[HSE06 hybrid DFT] HfFe4Ge2 in P42/mnm, (100) surface, 10.4 Å film: net spin moment = 1.55 μB per atom
[DFT (PBEsol)] Ca1 Ga3 Rh1 in I4mm, neutral Ga antisite on the Rh site (Ga_Rh), 25 atoms per supercell, pure elements as reference: defect formation energy = 0.61 eV
[DFT (PBEsol)] Ba1 Ca1 O8 Y4 in F-43m: ΔE_f = -3.38 eV per atom
[MACE-MPA-0 (machine-learned potential)] Au1 Zr8 in I4/mmm, (001) surface plane, film thickness 4.2 Å: γ_surf = 1.43 J/m²
[r2SCAN meta-GGA] Ge1 Sn1 Sr2 Zn2 in P-6m2, (11-20) surface plane, film thickness 4.5 Å: ionisation energy = 3.29 eV
[r²SCAN+D3(BJ)-ATM] Mg7 Se1 Te7 Zn1 in Pmm2: hole conductivity effective mass (directional harmonic mean) = 0.498 m₀, ΔH_mix relative to Mg8SeTe7 (Pmm2) and Zn8SeTe7 (Pmm2) = 6.714 meV/atom
[DFT (PBEsol)] SrPtWO6 in P312: ΔE_f = -1.91 eV per atom
[r2SCAN meta-GGA] Co1 Mn4 Ti5 in P4/mmm, (110) surface plane, film thickness 4.2 Å (remark: doubtful): net spin moment = 0.58 μB per atom
[r2SCAN meta-GGA] Fe4 Ni1 Pt4 in I4/mmm, (100) surface plane, film thickness 12.1 Å: net spin moment = 1.69 μB per atom
[HSE06 hybrid DFT] tetragonal double perovskite Sr2ZnWO6, Sc atom occupying a Sr lattice site (Sc_Sr), 1/6 substitution: computed highest occupied to lowest unoccupied eigenvalue gap = 0.000 eV, net spin magnetization integrated over the cell = 1 μ_B, maximum local spin moment = 0.222 μ_B
[DFT (PBEsol)] Ir1 P1 Sb1 in P21/c: computed band gap = 0.94 eV
[DFT (PBEsol)] Ba1 Ca1 Ga1 in P4/nmm: C33 = 28.64 GPa, C44 = 8.41 GPa, polycrystalline Poisson's ratio ν (Hill average) = 0.347, v_L (polycrystal) = 2.831 km s⁻¹, isotropic aggregate V_S = 1.371 km s⁻¹, Debye temperature (elastic) = 140.5 K
[r2SCAN meta-GGA] Br6 Cs2 Tc1 in Fm-3m, (110) surface plane, film thickness 11.1 Å: γ_surf = 0.13 J/m²
[PET-OMAD-S (machine-learned potential)] C1 In5 P4 in I4/m: ΔE_f = 0.32 eV per atom
[HSE06 hybrid DFT] Ni2 Pt7 in P-31m, (11-20) surface plane, film thickness 4.7 Å (remark: doubtful): workfunction = 5.48 eV
[PBEsol+U] PuBr3 in Cmcm: maximum local spin moment = 4.793 μ_B
[r²SCAN+D4] Al5 As4 N1 in Cm (remark: doubtful: it includes the strain energy of another functional's geometry): ΔE_f = -0.65 eV per atom
[PBEsol+D3] monoclinic Ga2Se3, Hg atom occupying a Ga lattice site (Hg_Ga) (site 2 of 2), 1/20 substitution (remark: doubtful: the moment doesn't fit the electron count, so bands are partly filled on this k-mesh): net spin magnetization integrated over the cell = 0.750 μ_B, maximum local spin moment = 0.275 μ_B
[r²SCAN+SOC] MgSc2Ni in P4/mmm, Ag substituting for Mg, 1 in 8 (remark: doubtful: it includes the strain energy of another functional's geometry): ΔE_sub = -0.25 eV
[BEEF-vdW] XA-type Fe2CoSi, (110) surface plane, film thickness 5.9 Å: net spin moment = 1.41 μB per atom
[BEEF-vdW] Ag5 Pt1 in P-62m, (10-10) surface plane, film thickness 4.3 Å: workfunction = 4.59 eV
[DFT (PBEsol)] Ru2IrCuAl2 in P4/mmm: ΔE_f = -0.34 eV per atom
[HSE06 hybrid DFT] WIr8 in I4/mmm, Ag substituting for Ir (next to 11 Ir and 1 W), 1 in 24: N(E) within ~0.4 eV of E_F = 0.553 states/eV per atom
[r²SCAN+rVV10] Zr4FeCo in I422, neutral Co-on-Fe antisite, 24-atom cell, from the pure elements: defect formation energy = -0.60 eV